Relaxed structures from a DFT study of these cases:
- an N dangling bond (backed by three Ga) with added F near the interface of Al2O3 on GaN(0001)
- an N dangling bond (backed by three Ga) near the interface of Al2O3 on GaN(0001)

They can include metastable forms and reference structures, such as a clean host or a free molecule. Learned potentials proposed many of the starting structures, and made any amorphous part.

A periodic cell (Al52FGa75H3N75O79), relaxed in HSE06:
285
Lattice="11.4785 0 0 -0.4415 11.47 0 -0.3313 -0.3754 23.6772" pbc="T T T"
N 7.859 5.491 0.049
N 0.801 10.095 0.047
N 8.746 2.459 0.115
N 2.528 4.01 0.082
N 10.963 4.798 0.134
N 6.965 8.553 0.141
N 0.336 1.694 0.199
N 4.743 6.276 0.175
N 3.907 9.374 0.179
N 1.685 7.072 0.259
N 10.043 7.839 0.287
N 9.154 10.897 0.284
N 6.553 0.216 0.366
Ga 5.123 1.527 0.72
Ga 2.155 2.202 0.705
Ga 7.357 3.738 0.678
Ga 2.549 10.635 0.747
Ga 10.482 3.025 0.772
Ga 4.313 4.479 0.751
Ga 1.231 5.252 0.807
Ga 9.575 6.01 0.799
Ga 6.557 6.747 0.768
Ga 3.478 7.582 0.823
Ga 0.34 8.363 0.834
Ga 5.667 9.801 0.825
Ga 10.972 11.34 0.801
Ga 8.362 0.757 0.911
Ga 8.684 9.087 0.881
N 5.183 1.454 2.695
N 2.115 2.209 2.677
N 10.506 2.982 2.725
N 7.4 3.732 2.683
N 4.311 4.498 2.716
N 1.234 5.272 2.749
N 6.533 6.795 2.731
N 2.546 10.631 2.712
N 10.958 11.381 2.744
N 8.306 0.703 2.821
N 9.615 6.022 2.753
N 3.44 7.575 2.759
N 0.355 8.338 2.77
N 8.726 9.099 2.806
N 5.654 9.866 2.761
Ga 5.645 3.231 3.348
Ga 6.514 0.194 3.383
Ga 3.427 0.942 3.358
Ga 0.356 1.705 3.363
Ga 8.735 2.503 3.392
Ga 2.553 3.984 3.365
Ga 10.947 4.76 3.389
Ga 7.844 5.507 3.36
Ga 4.766 6.282 3.359
Ga 1.676 7.053 3.397
Ga 10.061 7.808 3.391
Ga 6.962 8.574 3.407
Ga 3.873 9.367 3.377
Ga 0.8 10.117 3.404
Ga 9.193 10.882 3.417
N 6.522 0.187 5.327
N 3.425 0.941 5.313
N 0.35 1.697 5.321
N 8.745 2.479 5.342
N 5.646 3.231 5.304
N 2.543 3.988 5.323
N 10.947 4.754 5.342
N 7.851 5.522 5.313
N 4.762 6.295 5.312
N 1.667 7.048 5.344
N 10.065 7.812 5.341
N 6.97 8.593 5.348
N 3.871 9.362 5.326
N 0.788 10.11 5.348
N 9.191 10.883 5.359
Ga 4.316 4.506 5.931
Ga -0.081 -0.08 6
Ga 8.294 0.686 5.969
Ga 5.188 1.453 5.955
Ga 2.106 2.207 5.98
Ga 10.515 2.969 5.986
Ga 7.409 3.746 5.96
Ga 1.228 5.265 5.99
Ga 9.614 6.028 5.967
Ga 6.533 6.799 5.952
Ga 3.435 7.572 5.954
Ga 0.347 8.325 5.989
Ga 8.749 9.093 5.981
Ga 5.638 9.873 5.965
Ga 2.547 10.632 5.98
N 8.297 0.673 7.918
N 5.177 1.454 7.899
N 2.099 2.204 7.938
N 10.523 2.955 7.944
N 7.416 3.745 7.906
N 4.314 4.515 7.873
N 9.61 6.024 7.917
N 6.544 6.817 7.895
N 3.429 7.577 7.902
N 0.35 8.316 7.942
N 8.768 9.093 7.928
N 5.635 9.884 7.908
N 2.535 10.631 7.926
N -0.07 -0.092 7.953
N 1.22 5.263 7.96
Ga 8.74 2.457 8.541
Ga 5.636 3.238 8.506
Ga 2.573 3.982 8.545
Ga 4.771 6.303 8.49
Ga 6.98 8.619 8.517
Ga 3.866 9.367 8.541
Ga 6.515 0.206 8.556
Ga 3.424 0.935 8.585
Ga 0.352 1.673 8.633
Ga 10.907 4.752 8.58
Ga 7.846 5.532 8.559
Ga 1.679 7.059 8.575
Ga 10.069 7.79 8.586
Ga 0.793 10.085 8.616
Ga 9.198 10.882 8.58
N 5.632 3.258 10.429
N 4.785 6.323 10.411
N 6.991 8.671 10.446
N 6.49 0.252 10.501
N 3.4 0.93 10.538
N 8.742 2.461 10.475
N 2.601 3.98 10.504
N 7.816 5.537 10.519
N 10.072 7.756 10.538
N 3.855 9.379 10.479
N 9.22 10.889 10.526
N 0.347 1.64 10.628
N 10.877 4.748 10.552
N 1.7 7.032 10.558
N 0.805 10.021 10.579
Ga 1.225 5.22 11.003
Ga 10.476 2.933 11.142
Ga 7.392 3.723 11.05
Ga 4.379 4.56 11.07
Ga 6.515 6.875 11.068
Ga 3.493 7.59 11.081
Ga 8.777 9.112 11.09
Ga 5.634 9.926 11.059
Ga 8.284 0.678 11.168
Ga 5.151 1.524 11.164
Ga 2.125 2.218 11.204
Ga 2.541 10.617 11.207
Ga 9.536 6.024 11.272
Ga 0.341 8.239 11.253
Ga -0.507 11.273 11.296
H 8.322 0.644 12.707
O 1.093 5.032 12.833
O 6.593 7.395 12.829
O 4.801 1.93 12.936
O 7.313 3.369 12.871
O 4.763 4.774 12.916
O 3.891 7.511 12.879
O 9.083 8.966 12.918
O 5.333 10 12.874
O 1.838 2.462 13.043
O 10.392 3.004 13.078
O 9.037 6.138 13.13
O -0.242 10.712 13.091
O 2.558 10.839 13.091
O 0.228 7.854 13.161
Al 5.598 3.3 13.742
Al 8.151 7.677 13.661
Al 0.506 3.592 13.786
Al 5.301 8.387 13.8
Al 8.719 2.899 13.882
Al 4.033 6.076 13.907
Al 0.835 6.378 13.937
Al 4.166 10.895 13.935
Al 10.575 9.208 14.065
Al 1.131 11.139 14.307
Al 2.833 2.399 14.531
O 2.432 6.2 14.748
O 8.652 1.33 14.751
O -0.292 5.232 14.822
O 6.972 8.624 14.846
Al 9.335 5.738 14.912
O 5.529 0.47 15.01
O 4.118 3.584 14.994
O 5.088 6.865 15.048
O 4.255 9.422 14.967
O 9.636 7.625 15.1
O 3.039 0.745 15.218
O 0.417 0.783 15.178
O 6.65 2.971 15.224
O 8.965 4.022 15.171
O 0.708 9.625 15.229
O 9.447 10.25 15.211
Al 10.144 0.505 15.368
O 1.349 3.145 15.354
Al 7.021 1.168 15.591
O 7.524 5.943 15.657
Al 7.97 9.637 15.932
Al 6.502 7.325 16.113
Al 7.459 4.222 16.282
Al 4.499 0.836 16.497
Al 2.421 6.489 16.496
O 7.256 11.087 16.546
Al 0.62 1.981 16.634
Al -0.159 5.069 16.625
Al 4.342 3.956 16.721
Al 4.069 9.156 16.654
O 10.325 1.455 16.834
O 2.586 8.215 16.831
O 9.729 5.82 16.949
O 0.744 6.508 16.874
Al 0.974 9.085 16.879
Al 9.61 7.602 17.023
O 7.965 8.275 17.077
O 6.145 1.419 17.207
O 3.813 2.363 17.275
O 5.323 8.051 17.336
O 5.918 4.513 17.364
O 3.221 5.207 17.4
O 10.764 8.893 17.424
O -0.001 3.565 17.506
O 3.973 10.747 17.458
O 8.503 3.82 17.763
Al 9.543 2.453 18.023
Al 7.141 0.34 18.074
O 1.503 1.404 18.12
O 1.543 9.852 18.467
O 8.486 1.175 18.743
Al 9.056 5.352 18.696
Al 3.277 2.324 18.955
O 9.684 7.202 18.988
Al 5.053 7.667 19.045
Al 10.287 9.327 19.095
Al 1.534 -0.018 19.203
Al 5.883 4.633 19.19
O 8.69 10.118 19.316
O 5.911 10.759 19.252
O -0.631 11.036 19.308
Al 0.297 3.471 19.382
O 2.12 3.678 19.354
Al 2.922 5.315 19.37
O 4.634 6.005 19.403
O 1.662 6.637 19.448
O 3.727 8.793 19.405
Al 4.077 10.639 19.355
O 10.546 2.202 19.497
O 10.701 4.959 19.45
O 3.383 0.612 19.588
Al 1.927 8.44 19.645
Al 9.85 0.502 19.672
O 4.771 3.293 19.665
O 7.528 5.182 19.704
Al -0.208 6.666 19.807
Al 7.135 9.636 19.834
O 6.483 8.057 19.917
O 0.1 8.499 20.059
O 1.57 -0.278 21.14
O 6.788 2.299 21.271
O 0.535 3.625 21.315
O 3.034 5.142 21.305
O 3.9 10.592 21.272
O 9.304 0.627 21.404
Al 5.231 2.981 21.542
O 5.782 4.809 21.541
O 2.015 8.628 21.472
O 3.406 2.288 21.56
O 8.997 3.87 21.602
Al 7.596 5.093 21.639
O 10.791 6.33 21.556
O 7.342 9.647 21.587
Al 3.158 0.459 21.665
O 8.027 6.882 21.727
O 4.821 7.648 21.743
O 10.054 9.27 21.758
Al 0.473 9.596 21.77
Al 8.36 2.152 21.897
Al 2.234 3.645 21.863
Al 10.623 4.537 21.925
Al 6.639 8.03 21.866
Al 4.458 5.91 21.989
Al 3.644 8.996 21.995
Al 9.623 7.528 22.134
Al 8.77 10.475 22.138
F 6.367 -0.003 22.622
H -0.016 1.299 22.857
H 1.348 6.724 22.919
N 3.097 0.518 23.657
N 5.262 2.869 23.657

A periodic cell (Al52FGa75H3N75O79, charge -1, net moment 1 μB), relaxed in HSE06:
285
Lattice="11.4785 0 0 -0.4415 11.47 0 -0.3313 -0.3754 23.6772" pbc="T T T"
N 2.511 4.013 0.09
N 7.831 5.441 0.077
N 6.94 8.508 0.148
N 0.773 10.097 0.052
N 0.316 1.695 0.219
N 8.756 2.47 0.195
N 10.968 4.805 0.174
N 4.703 6.277 0.214
N 3.875 9.364 0.193
N 1.66 7.074 0.276
N 10.011 7.828 0.281
N 9.123 10.89 0.287
N 6.492 0.158 0.518
Ga 5.112 1.49 0.672
Ga 2.13 2.199 0.701
Ga 7.346 3.707 0.701
Ga 2.52 10.631 0.745
Ga 10.473 3.03 0.804
Ga 4.293 4.468 0.766
Ga 1.224 5.257 0.833
Ga 9.543 5.999 0.79
Ga 6.544 6.712 0.772
Ga 3.445 7.588 0.848
Ga 0.299 8.362 0.824
Ga 5.65 9.768 0.826
Ga 10.928 11.338 0.792
Ga 8.3 0.737 0.873
Ga 8.657 9.085 0.861
N 5.157 1.444 2.687
N 2.095 2.202 2.682
N 7.375 3.714 2.713
N 4.291 4.485 2.732
N 6.513 6.773 2.745
N 2.523 10.621 2.717
N 10.935 11.372 2.748
N 8.286 0.689 2.822
N 10.495 2.978 2.76
N 1.22 5.266 2.774
N 9.593 6.012 2.76
N 3.414 7.565 2.783
N 0.33 8.328 2.771
N 8.703 9.086 2.803
N 5.628 9.83 2.783
Ga 6.495 0.175 3.357
Ga 3.409 0.933 3.351
Ga 0.337 1.693 3.366
Ga 8.717 2.48 3.389
Ga 5.624 3.211 3.352
Ga 2.534 3.971 3.374
Ga 10.926 4.756 3.398
Ga 7.825 5.488 3.366
Ga 4.746 6.271 3.365
Ga 1.65 7.05 3.406
Ga 10.034 7.799 3.385
Ga 6.945 8.553 3.408
Ga 3.85 9.358 3.385
Ga 0.774 10.11 3.398
Ga 9.165 10.873 3.404
N 6.502 0.174 5.321
N 3.407 0.93 5.314
N 0.334 1.685 5.33
N 5.627 3.218 5.315
N 2.526 3.977 5.336
N 7.833 5.509 5.326
N 4.743 6.284 5.324
N 10.045 7.801 5.345
N 3.85 9.352 5.338
N 0.768 10.099 5.349
N 8.727 2.466 5.351
N 10.928 4.747 5.356
N 1.647 7.04 5.356
N 6.953 8.579 5.357
N 9.171 10.87 5.359
Ga 4.302 4.494 5.936
Ga 11.375 -0.092 5.995
Ga 8.273 0.673 5.963
Ga 5.173 1.438 5.951
Ga 2.089 2.193 5.981
Ga 10.496 2.958 5.984
Ga 7.392 3.732 5.963
Ga 1.209 5.256 5.993
Ga 9.594 6.019 5.971
Ga 6.517 6.788 5.957
Ga 3.417 7.562 5.957
Ga 0.325 8.317 5.99
Ga 8.73 9.084 5.98
Ga 5.622 9.864 5.959
Ga 2.526 10.622 5.977
N 8.28 0.663 7.922
N 5.163 1.443 7.901
N 2.084 2.192 7.944
N 10.507 2.947 7.947
N 7.399 3.734 7.918
N 4.303 4.505 7.881
N 9.592 6.014 7.925
N 6.529 6.809 7.905
N 3.414 7.567 7.908
N 0.332 8.306 7.946
N 8.749 9.084 7.933
N 5.62 9.877 7.91
N 2.517 10.62 7.926
N -0.088 -0.104 7.952
N 1.204 5.254 7.966
Ga 8.726 2.446 8.544
Ga 5.621 3.224 8.513
Ga 2.559 3.974 8.54
Ga 4.757 6.294 8.494
Ga 6.962 8.613 8.523
Ga 3.853 9.36 8.538
Ga 6.5 0.197 8.56
Ga 3.413 0.921 8.581
Ga 0.333 1.66 8.627
Ga 10.891 4.743 8.582
Ga 7.829 5.523 8.568
Ga 1.664 7.05 8.575
Ga 10.05 7.782 8.588
Ga 0.775 10.076 8.615
Ga 9.181 10.873 8.582
N 5.618 3.242 10.444
N 4.774 6.315 10.418
N 6.477 0.252 10.508
N 3.392 0.913 10.535
N 8.734 2.453 10.482
N 2.593 3.972 10.497
N 7.799 5.529 10.533
N 10.054 7.748 10.539
N 6.972 8.67 10.456
N 3.844 9.374 10.474
N 9.207 10.881 10.53
N 0.33 1.625 10.619
N 10.864 4.741 10.556
N 1.69 7.023 10.559
N 0.789 10.009 10.578
Ga 1.214 5.209 10.999
Ga 10.47 2.925 11.147
Ga 7.382 3.711 11.056
Ga 4.369 4.552 11.07
Ga 6.5 6.874 11.084
Ga 3.482 7.589 11.077
Ga 8.76 9.105 11.097
Ga 5.614 9.93 11.076
Ga 8.273 0.67 11.176
Ga 5.129 1.511 11.176
Ga 2.111 2.202 11.17
Ga 0.325 8.226 11.25
Ga 2.526 10.6 11.21
Ga 9.524 6.019 11.282
Ga -0.519 11.259 11.303
H 8.314 0.629 12.715
O 1.095 5.01 12.827
O 6.579 7.409 12.843
O 7.312 3.336 12.875
O 4.788 4.771 12.913
O 3.902 7.535 12.872
O 9.071 8.96 12.922
O 5.298 10.05 12.883
O 4.757 1.916 12.971
O 1.858 2.43 12.999
O 10.415 2.993 13.086
O 9.035 6.139 13.14
O 0.214 7.824 13.144
O -0.255 10.694 13.099
O 2.532 10.809 13.082
Al 8.14 7.676 13.677
Al 5.616 3.286 13.76
Al 0.556 3.557 13.778
Al 5.287 8.444 13.81
Al 8.738 2.902 13.89
Al 4.071 6.094 13.883
Al 0.849 6.365 13.927
Al 4.125 10.978 13.984
Al 10.564 9.182 14.079
Al 1.127 11.064 14.316
Al 2.921 2.336 14.442
O 2.461 6.189 14.702
O 8.699 1.335 14.757
O -0.255 5.241 14.846
O 6.964 8.653 14.849
Al 9.36 5.753 14.928
O 5.614 0.478 15.039
O 4.154 3.556 14.979
O 4.257 9.471 14.98
O 5.078 6.891 15.058
O 9.609 7.644 15.101
O 0.485 0.731 15.229
O 3.162 0.68 15.156
O 6.68 2.967 15.236
O 8.957 4.052 15.153
O 0.693 9.535 15.215
O 9.465 10.266 15.209
O 1.439 3.083 15.293
Al 10.199 0.517 15.385
Al 7.09 1.177 15.628
O 7.524 5.97 15.677
Al 7.991 9.649 15.927
Al 6.495 7.353 16.123
Al 7.459 4.242 16.279
Al 2.492 6.53 16.434
Al 4.588 0.849 16.528
Al 0.693 2.035 16.632
O 7.339 11.11 16.579
Al 4.328 3.96 16.701
Al -0.098 5.191 16.651
O 0.769 6.717 16.745
Al 4.095 9.206 16.669
O 10.371 1.572 16.789
O 2.663 8.223 16.816
O 9.758 5.847 16.938
Al 0.945 8.885 16.853
Al 9.562 7.612 17.062
O 7.937 8.3 17.083
O 6.231 1.418 17.256
O 3.869 2.357 17.279
O 5.903 4.516 17.349
O 3.177 5.202 17.343
O 5.331 8.083 17.342
O 10.72 8.89 17.427
O 0.196 3.68 17.463
O 4.026 10.779 17.494
O 8.529 3.838 17.735
Al 9.529 2.459 18.022
Al 7.221 0.316 18.12
O 1.585 1.412 18.098
O 1.532 9.795 18.42
Al 9.048 5.354 18.719
O 8.54 1.19 18.813
Al 3.293 2.314 18.953
O 9.634 7.189 18.995
Al 5.035 7.671 19.041
Al 1.582 -0.046 19.143
Al 10.295 9.384 19.087
Al 5.862 4.637 19.182
O -0.593 11.071 19.201
O 4.593 6.004 19.331
O 8.7 10.14 19.337
O 5.963 10.734 19.278
O 10.631 2.26 19.401
Al 0.343 3.546 19.352
O 2.169 3.694 19.354
O 10.731 5.004 19.385
Al 2.895 5.349 19.369
O 1.633 6.666 19.407
O 3.735 8.825 19.434
Al 4.138 10.65 19.398
O 3.414 0.598 19.599
Al 9.978 0.58 19.707
O 4.808 3.261 19.684
O 7.514 5.12 19.687
Al 1.917 8.466 19.651
Al -0.245 6.697 19.831
Al 7.169 9.565 19.846
O 6.488 7.992 19.89
O 0.073 8.52 20.06
O 1.576 -0.292 21.098
O 0.554 3.68 21.291
O 2.984 5.194 21.308
O 3.961 10.638 21.333
O 9.672 0.696 21.439
O 6.925 2.852 21.398
O 5.676 4.922 21.538
O 2.005 8.662 21.468
O 3.397 2.312 21.562
Al 5.202 3.093 21.577
O 9.116 3.805 21.614
Al 7.548 4.817 21.618
O 10.785 6.345 21.562
O 7.366 9.517 21.588
Al 3.142 0.469 21.662
O 8.009 6.755 21.734
O 4.792 7.67 21.738
O 10.009 9.294 21.765
Al 0.418 9.608 21.772
Al 2.226 3.67 21.869
Al 6.646 7.918 21.857
Al 8.362 2.027 21.968
Al 10.646 4.547 21.97
Al 4.383 5.967 22.04
Al 3.637 9.026 22.01
F 7.459 0.423 22.082
Al 9.558 7.529 22.117
Al 8.655 10.585 22.125
H -0.089 1.295 22.878
H 1.326 6.718 22.935
N 3.06 0.516 23.648
N 5.239 2.86 23.661

A periodic cell (Al52FGa75H3N75O79, charge -2), relaxed in HSE06:
285
Lattice="11.4785 0 0 -0.4415 11.47 0 -0.3313 -0.3754 23.6772" pbc="T T T"
N 2.508 4.008 0.097
N 7.828 5.432 0.079
N 0.769 10.097 0.06
N 0.317 1.693 0.229
N 8.747 2.446 0.173
N 10.964 4.797 0.178
N 4.698 6.269 0.224
N 6.928 8.499 0.159
N 3.866 9.358 0.208
N 1.657 7.068 0.285
N 10.008 7.826 0.281
N 9.118 10.891 0.278
N 6.49 0.145 0.469
Ga 5.171 1.42 0.658
Ga 2.136 2.187 0.706
Ga 7.342 3.687 0.689
Ga 8.216 0.701 0.845
Ga 10.456 3.01 0.8
Ga 4.295 4.452 0.773
Ga 1.22 5.25 0.84
Ga 9.537 5.996 0.789
Ga 6.54 6.713 0.779
Ga 0.295 8.361 0.826
Ga 5.661 9.844 0.814
Ga 2.521 10.63 0.753
Ga 10.912 11.338 0.794
Ga 3.448 7.591 0.858
Ga 8.643 9.092 0.852
N 5.125 1.464 2.715
N 2.082 2.2 2.69
N 7.368 3.706 2.71
N 4.282 4.486 2.739
N 2.516 10.619 2.728
N 8.296 0.687 2.826
N 10.485 2.976 2.76
N 1.212 5.26 2.781
N 9.587 6.008 2.762
N 6.508 6.76 2.754
N 3.403 7.557 2.793
N 0.324 8.324 2.776
N 8.696 9.081 2.802
N 5.614 9.797 2.805
N 10.931 11.366 2.753
Ga 6.48 0.17 3.268
Ga 3.403 0.936 3.357
Ga 0.326 1.688 3.362
Ga 8.707 2.466 3.382
Ga 5.613 3.204 3.354
Ga 2.529 3.965 3.375
Ga 10.917 4.749 3.394
Ga 7.818 5.476 3.362
Ga 4.74 6.268 3.366
Ga 1.642 7.045 3.407
Ga 10.024 7.798 3.38
Ga 6.934 8.548 3.405
Ga 3.848 9.352 3.387
Ga 0.769 10.107 3.397
Ga 9.153 10.872 3.398
N 6.494 0.17 5.295
N 3.393 0.925 5.328
N 0.326 1.682 5.333
N 5.622 3.22 5.326
N 2.519 3.973 5.343
N 7.828 5.504 5.329
N 4.737 6.28 5.332
N 10.04 7.796 5.347
N 3.838 9.346 5.349
N 8.72 2.464 5.354
N 10.922 4.742 5.359
N 1.64 7.034 5.362
N 6.951 8.57 5.364
N 0.76 10.094 5.354
N 9.166 10.863 5.362
Ga 8.257 0.665 5.941
Ga 5.173 1.427 5.932
Ga 4.296 4.49 5.937
Ga 5.619 9.868 5.938
Ga 2.081 2.188 5.982
Ga 10.486 2.953 5.98
Ga 7.387 3.727 5.962
Ga 1.202 5.251 5.991
Ga 9.588 6.015 5.968
Ga 6.512 6.784 5.955
Ga 3.412 7.558 5.957
Ga 0.318 8.312 5.987
Ga 8.724 9.079 5.976
Ga 2.518 10.618 5.978
Ga 10.925 11.373 5.99
N 8.274 0.658 7.915
N 5.158 1.438 7.896
N 2.077 2.189 7.949
N 10.502 2.942 7.95
N 7.394 3.731 7.923
N 4.297 4.501 7.887
N 9.587 6.01 7.927
N 6.523 6.803 7.909
N 3.409 7.561 7.913
N 0.326 8.301 7.948
N 8.745 9.078 7.935
N 5.615 9.873 7.904
N 2.51 10.616 7.932
N -0.094 -0.108 7.954
N 1.197 5.25 7.97
Ga 6.495 0.192 8.549
Ga 8.72 2.439 8.538
Ga 5.615 3.217 8.508
Ga 2.553 3.97 8.539
Ga 4.753 6.29 8.494
Ga 6.955 8.611 8.516
Ga 3.85 9.357 8.532
Ga 3.41 0.917 8.575
Ga 0.327 1.656 8.624
Ga 10.884 4.738 8.58
Ga 7.823 5.519 8.567
Ga 1.659 7.047 8.574
Ga 10.044 7.777 8.585
Ga 0.77 10.072 8.613
Ga 9.173 10.87 8.574
N 5.614 3.237 10.445
N 4.77 6.311 10.42
N 6.473 0.248 10.504
N 3.389 0.909 10.534
N 8.73 2.449 10.482
N 2.589 3.969 10.499
N 7.795 5.526 10.536
N 10.05 7.743 10.54
N 6.967 8.668 10.454
N 3.84 9.371 10.473
N 9.203 10.877 10.527
N 0.325 1.621 10.621
N 10.859 4.737 10.558
N 1.686 7.019 10.561
N 0.785 10.004 10.579
Ga 1.21 5.205 10.998
Ga 10.466 2.921 11.146
Ga 7.378 3.706 11.054
Ga 4.365 4.548 11.07
Ga 6.497 6.873 11.082
Ga 3.479 7.587 11.075
Ga 8.755 9.101 11.093
Ga 5.609 9.928 11.075
Ga 8.268 0.665 11.172
Ga 5.127 1.505 11.174
Ga 2.107 2.198 11.166
Ga 0.321 8.222 11.249
Ga 2.523 10.596 11.208
Ga 9.519 6.015 11.283
Ga -0.524 11.255 11.3
H 8.308 0.624 12.712
O 1.093 5.005 12.827
O 6.578 7.41 12.843
O 7.31 3.332 12.876
O 4.784 4.765 12.916
O 3.901 7.535 12.87
O 9.069 8.957 12.918
O 5.293 10.054 12.884
O 4.76 1.905 12.974
O 1.862 2.425 12.997
O 10.415 2.989 13.087
O 9.033 6.136 13.142
O 0.212 7.818 13.144
O -0.258 10.688 13.097
O 2.53 10.805 13.083
Al 8.139 7.674 13.678
Al 5.617 3.278 13.765
Al 0.557 3.551 13.777
Al 5.286 8.448 13.812
Al 8.736 2.9 13.892
Al 4.071 6.095 13.88
Al 0.847 6.36 13.927
Al 4.121 10.985 13.993
Al 10.561 9.177 14.08
Al 1.124 11.058 14.313
Al 2.925 2.329 14.442
O 2.461 6.187 14.697
O 8.7 1.332 14.755
O -0.254 5.237 14.847
O 6.964 8.655 14.849
Al 9.359 5.753 14.933
O 4.159 3.546 14.983
O 4.259 9.473 14.984
O 5.622 0.476 15.051
O 5.079 6.892 15.053
O 9.605 7.646 15.098
O 0.484 0.728 15.224
O 3.171 0.674 15.152
O 6.684 2.961 15.241
O 8.955 4.05 15.152
O 0.688 9.531 15.213
O 9.464 10.264 15.204
O 1.444 3.076 15.289
Al 10.199 0.515 15.386
Al 7.099 1.173 15.641
O 7.519 5.966 15.676
Al 7.995 9.646 15.93
Al 6.494 7.352 16.124
Al 7.459 4.239 16.286
Al 2.491 6.529 16.432
Al 4.601 0.847 16.543
Al 0.696 2.034 16.633
O 7.359 11.111 16.589
Al 4.332 3.959 16.707
Al -0.099 5.193 16.655
O 0.768 6.718 16.743
Al 4.095 9.203 16.675
O 10.371 1.576 16.784
O 2.66 8.224 16.801
O 9.755 5.846 16.926
Al 0.942 8.886 16.855
Al 9.56 7.609 17.075
O 7.935 8.294 17.08
O 6.25 1.411 17.271
O 3.883 2.355 17.29
O 3.182 5.203 17.331
O 5.331 8.075 17.34
O 5.908 4.509 17.357
O 10.714 8.893 17.426
O 0.207 3.68 17.453
O 4.032 10.776 17.494
O 8.537 3.835 17.735
Al 9.538 2.457 18.026
Al 7.244 0.31 18.141
O 1.585 1.406 18.084
O 1.535 9.794 18.412
Al 9.05 5.351 18.725
O 8.561 1.191 18.836
Al 3.323 2.319 18.977
O 9.629 7.18 18.987
Al 5.039 7.67 19.046
Al 1.594 -0.043 19.137
Al 10.298 9.396 19.09
Al 5.866 4.637 19.202
O -0.585 11.078 19.183
Al 0.36 3.557 19.348
O 2.183 3.697 19.339
O 4.595 6.001 19.324
O 8.7 10.14 19.343
O 5.966 10.723 19.277
O 10.65 2.272 19.395
O 10.746 5.012 19.361
Al 2.9 5.353 19.381
O 1.639 6.665 19.405
O 3.732 8.819 19.41
Al 4.139 10.644 19.406
O 3.419 0.597 19.584
Al 10.014 0.598 19.731
O 4.826 3.252 19.698
O 7.52 5.119 19.686
Al 1.92 8.468 19.653
Al -0.243 6.7 19.828
O 6.488 7.993 19.895
Al 7.173 9.564 19.87
O 0.077 8.514 20.039
O 1.58 -0.294 21.088
O 0.566 3.699 21.282
O 2.987 5.191 21.311
O 3.942 10.625 21.313
O 6.942 2.886 21.42
O 9.794 0.712 21.47
O 5.675 4.932 21.531
O 2.004 8.662 21.468
O 3.388 2.308 21.55
Al 5.213 3.092 21.61
O 9.135 3.812 21.597
Al 7.551 4.815 21.632
O 10.782 6.347 21.555
O 7.4 9.49 21.602
Al 3.142 0.462 21.681
O 8.01 6.748 21.736
O 4.785 7.671 21.736
F 7.557 0.429 21.843
O 10.025 9.294 21.752
Al 0.421 9.614 21.784
Al 8.393 2.038 21.949
Al 2.23 3.668 21.884
Al 6.646 7.915 21.884
Al 10.656 4.553 21.98
Al 3.635 9.029 22.035
Al 4.382 5.969 22.054
Al 9.554 7.536 22.117
Al 8.66 10.613 22.116
H -0.099 1.281 22.889
H 1.327 6.714 22.944
N 3.056 0.511 23.649
N 5.23 2.851 23.659
